First-principles data

Ti2N (space group P42/mnm, no. 136), B diffusing interstitially, at the highest-energy transition state for diffusion along [001], B coordinated by 4 Ti and 4 N | DFT (r2SCAN) | shortest B-Ti distance 2.09 Å | shortest B-N distance 2.69 Å | distance of B from the nearest ideal Ti site 1.93 Å | length of B's hop 1.51 Å